AgZnVO4 in #82, Zn-site Li (Li_Zn) by r²SCAN with HSE06 band edges (remark: further charges may be stable) → number of singly occupied orbitals in the 0 charge state 1, number of singly occupied orbitals in the -1 charge state 0.00
K2MgH4 in #139, Mg-site Mn (Mn_Mg) by r²SCAN with HSE06 band edges → number of singly occupied orbitals in the +3 charge state 2, number of singly occupied orbitals in the 0 charge state 5, number of singly occupied orbitals in the -1 charge state 4
Ba2ZrTiO6 in #225, H in an interstitial position (H_i) by r²SCAN with HSE06 band edges (remark: further charges may be stable) → number of singly occupied orbitals in the +1 charge state 0.00, number of singly occupied orbitals in the 0 charge state 1
double perovskite Ba2CaTeO6, Ca vacancy defect (Vac_Ca) by r²SCAN with HSE06 band edges → number of singly occupied orbitals in the -1 charge state 1, number of singly occupied orbitals in the -2 charge state 0.00